Computed values

- OH-terminated a-InGaZnO<sub>4</sub>, reconstructed, then dosed with HCl at 6.9 nm⁻², recoil ejection of ZnCl2 from the surface, kick along the outward normal to the group ZnCl2 as a whole, which has 2 Zn-Cl bonds to the surface and whose Zn lies 2.13 Å below the highest atom, 1.16 nm² cell at 0 K: r2SCAN (remark: a learned potential made the glass) mean length of its Zn-Cl bonds to the surface (before the kick) 2.38 Å, mean Zn-Cl bond length within the group (before the kick) 2.21 Å, total Bader charge of the group (before the kick) -0.15 e, Bader charge of the kicked Zn (before the kick) 1.15 e, mean Bader charge of the Cl bonded to it (before the kick) -0.64 e